First-principles data

Crystal	System	Functional	Length of the new O-H bond in the product [Å]
α-cristobalite SiO2 cut along the (101) plane and hydroxylated to 4.9 Q³ Si–OH groups per nm²	etch step (*O)Si(CH3)3 + H2O(g) → *OH + Si(CH3)3(OH)(g) (H2O breaking the last Si-O back bond), 1.63 nm² slab model	r2SCAN+rVV10	0.97